First-principles data

Y2Si3N6 in C2/m was studied in DFT-r2SCAN, where its density equals 4.186 g/cm³, its mean distance to the nearest neighbour equals 1.835 Å, its lattice constant a equals 13.98 Å, its lattice constant b equals 3.116 Å, its lattice constant c equals 6.363 Å and its β of the conventional cell equals 97.87 °.
Pd6Ge2Si in No. 189 was studied in DFT-PBEsol, where its density equals 10.39 g/cm³, its mean distance to the nearest neighbour equals 2.487 Å, its lattice constant a equals 6.587 Å, its lattice constant c equals 3.451 Å and its mean distance from the Pd site to its first shell of neighbours equals 2.771 Å.
AcAg2BSe2S2 in No. 5 was studied in DFT-r2SCAN, where its density equals 6.490 g/cm³, its mean distance to the nearest neighbour equals 2.271 Å, its lattice constant a equals 9.409 Å, its lattice constant b equals 7.569 Å, its lattice constant c equals 6.736 Å and its β of the conventional cell equals 133.9 °.
Within DFT-r2SCAN, La4SiSeS2 in No. 10 is found to have a density of 5.452 g/cm³, a mean distance to the nearest neighbour of 3.000 Å, a lattice constant a of 7.365 Å, a lattice constant b of 4.286 Å, a lattice constant c of 7.441 Å and a β of the conventional cell of 109.5 °.
Within DFT-r2SCAN, TiNbVBi in No. 139 is found to have a density of 9.155 g/cm³, a mean distance to the nearest neighbour of 2.794 Å, a lattice constant a of 4.928 Å, a lattice constant c of 11.97 Å, a mean distance from Ti to its 14 nearest neighbours of 3.070 Å and a mean distance from Nb to its 14 nearest neighbours of 3.073 Å.
Within DFT-PBEsol, EuMn2Bi2 in No. 164 (remark: not the ground state) is found to have a density of 8.335 g/cm³, a mean distance to the nearest neighbour of 2.881 Å, a lattice constant a of 4.516 Å, a lattice constant c of 7.667 Å and a mean distance from the Bi site to its 4 nearest neighbours of 2.789 Å.
Au2Hg2Sc2TeS5 in No. 1 was studied in DFT-HSE06, where its density equals 6.102 g/cm³, its mean distance to the nearest neighbour equals 2.414 Å, its lattice constant a equals 7.163 Å, its lattice constant b equals 7.265 Å, its lattice constant c equals 7.534 Å and its mean distance from the Au site to its 4 nearest neighbours equals 2.803 Å.
Cu2TlAlSe3S in P1 was studied in DFT-r2SCAN, where its density equals 5.735 g/cm³, its mean distance to the nearest neighbour equals 2.371 Å, its lattice constant a equals 5.663 Å, its lattice constant b equals 5.663 Å, its lattice constant c equals 6.915 Å and its mean distance from Se to its 4 nearest neighbours equals 2.492 Å.
Within DFT-r2SCAN, Ca2ScWS3O3 in No. 1 is found to have a density of 4.359 g/cm³, a mean distance to the nearest neighbour of 2.164 Å, a lattice constant a of 5.862 Å, a lattice constant b of 5.990 Å, a lattice constant c of 6.188 Å and a mean distance from the Ca site to its first shell of neighbours of 2.565 Å.
Within DFT-PBEsol, Zr2CuHg in No. 123 is found to have a density of 10.00 g/cm³, a mean distance to the nearest neighbour of 2.862 Å, a lattice constant a of 3.040 Å, a lattice constant c of 8.021 Å and a mean distance from the Cu site to its 8 nearest neighbours of 2.803 Å.
CaYSbS in R3m was studied in DFT-r2SCAN, where its density equals 4.352 g/cm³, its mean distance to the nearest neighbour equals 2.954 Å, its lattice constant a equals 4.233 Å, its lattice constant c equals 20.86 Å and its mean distance from the Sb site to its 6 nearest neighbours equals 3.055 Å.
Within DFT-r2SCAN, AuIn in No. 194 is found to have a density of 11.57 g/cm³, a mean distance to the nearest neighbour of 2.832 Å, a lattice constant a of 4.282 Å, a lattice constant c of 5.636 Å and a mean distance from the In site to its 6 nearest neighbours of 2.845 Å.
Within DFT-r2SCAN, Mg2HgGe in No. 225 is found to have a density of 6.726 g/cm³, a mean distance to the nearest neighbour of 2.955 Å, a lattice constant a of 6.824 Å and a mean distance from the Mg site to its 8 nearest neighbours of 2.955 Å.
Within DFT-r2SCAN, PbZnSSe in No. 156 is found to have a density of 6.241 g/cm³, a mean distance to the nearest neighbour of 2.479 Å, a lattice constant a of 4.085 Å, a lattice constant c of 7.064 Å and a mean distance from the Zn site to its 4 nearest neighbours of 2.461 Å.
ordered AlP0.2Sb0.8 in No. 160 was studied in DFT-r2SCAN, where its density equals 3.933 g/cm³, its mean distance to the nearest neighbour equals 2.578 Å, its lattice constant a equals 4.270 Å, its lattice constant c equals 52.38 Å and its mean distance from the Al site to its 4 nearest neighbours equals 2.618 Å.
Within DFT-r2SCAN, CdCuSi in No. 216 is found to have a density of 6.413 g/cm³, a mean distance to the nearest neighbour of 2.579 Å, a lattice constant a of 5.956 Å and a mean distance from the Cd site to its 4 nearest neighbours of 2.579 Å.
Measurements on RhAsSe (pyrite type, Pa-3) find a density of 8.16 g/cm³ (298 K, X-ray density). Within DFT-r2SCAN, RhAsSe in P213 is found to have a density of 8.021 g/cm³, a mean distance to the nearest neighbour of 2.443 Å, a lattice constant a of 5.969 Å and a mean distance from the Se site to its 4 nearest neighbours of 2.497 Å.
Al2Si2TeS in P2/m was studied in r2SCAN+rVV10, where its density equals 3.060 g/cm³, its mean distance to the nearest neighbour equals 2.388 Å, its lattice constant a equals 6.623 Å, its lattice constant b equals 3.860 Å, its lattice constant c equals 11.83 Å and its β of the conventional cell equals 104.5 °.
Within DFT-HSE06, Sc4S4TeSe in No. 12 is found to have a density of 3.565 g/cm³, a mean distance to the nearest neighbour of 2.594 Å, a lattice constant a of 6.376 Å, a lattice constant b of 12.26 Å, a lattice constant c of 6.377 Å and a β of the conventional cell of 105.9 °.
Within DFT-PBEsol, ordered Sr0.5Ca0.5F2 in No. 141 is found to have a density of 3.868 g/cm³, a mean distance to the nearest neighbour of 2.393 Å, a lattice constant a of 5.602 Å, a lattice constant c of 11.15 Å and a mean distance from the Ca site to its 4 nearest neighbours of 2.379 Å.
ordered GeTe0.25Se1.75 in No. 156 was studied in DFT-PBEsol, where its density equals 5.762 g/cm³, its mean distance to the nearest neighbour equals 2.572 Å, its lattice constant a equals 7.186 Å, its lattice constant c equals 6.257 Å, its mean distance from Te to its 6 nearest neighbours equals 3.191 Å and its mean distance from Se to its 6 nearest neighbours equals 3.061 Å.
TiAgZnGa in No. 99 was studied in DFT-r2SCAN, where its density equals 7.725 g/cm³, its mean distance to the nearest neighbour equals 2.757 Å, its lattice constant a equals 2.869 Å, its lattice constant c equals 7.595 Å and its mean distance from the Ga site to its 12 nearest neighbours equals 2.815 Å.
Zr2PdAuCu2In2 in P-4m2 was studied in DFT-r2SCAN, where its density equals 9.978 g/cm³, its mean distance to the nearest neighbour equals 2.821 Å, its lattice constant a equals 4.610 Å, its lattice constant c equals 6.598 Å and its mean distance from the Au site to its 8 nearest neighbours equals 2.856 Å.
Within DFT-r2SCAN, MgCd2CuO4 in No. 160 is found to have a density of 5.657 g/cm³, a mean distance to the nearest neighbour of 2.032 Å, a lattice constant a of 3.392 Å, a lattice constant c of 33.30 Å and a mean distance from the Cu site to its 4 nearest neighbours of 1.991 Å.